DFT results

According to r²SCAN, rhombohedral Zn12Au6Rh in #166 has an optical dielectric constant (real part, 633 nm) of -12 and an ε2 at 633 nm of 30.

At the r²SCAN level, orthorhombic Sn2In2Ca in #63 shows an optical dielectric constant (real part, 633 nm) of -27 and an ε2 at 633 nm of 21.

According to r²SCAN, orthorhombic PtNiFe2 in #47 has an optical dielectric constant (real part, 633 nm) of -0.81 and an ε2 at 633 nm of 31.

At the r²SCAN level, orthorhombic Ga4PdRhY2 in #38 shows an optical dielectric constant (real part, 633 nm) of -2.5 and an ε2 at 633 nm of 17.